clean Al(111), ordered monolayer of the phosphonic acid C6H7O3P (R-PO(OH)2 → RPO3* + H2, R = phenyl), coverage 4.84 molecules nm⁻², 2 per surface cell by rev-vdW-DF2 (remark: not checked against measurements) -> work function Φ of the uncoated substrate 4.26 eV